Computed values

Y$_3$C$_2$ (11$\bar{2}$0) surface (P$\bar{3}$m1), 7.2 Å thick film; DFT (PBEsol); ionisation energy 2.43 eV
CaTl2Br4 (C2/m), (100) surface, 12.2 Å film; sX-LDA; ionisation energy 6.85 eV